- cubic LiBr(100)/cubic SrTiO₃(100) interface: r2SCAN+rVV10 work of separation W_sep 0.916 J m-2, shortest interatomic distance across the interface 2.01 Å, interface dipole potential 3.23 eV